Simulation summary

With LAK + Landauer transport, we obtain for Si at the Σ9 (114)[1-10] symmetric tilt grain boundary in bcc Mo (substituting for Mo, 4.75 solute atoms per nm²) (remark: the same calculation in r2SCAN missed its lab check on pure metals' clean boundaries) an excess specific resistance relative to the clean boundary of 0.46 fΩ m², an ASR (area-specific resistance) of 1.42 fΩ m², an average probability of electron reflection of 62.7 % and a Landauer conductance per unit area of 0.4425 ×10¹⁵ S/m².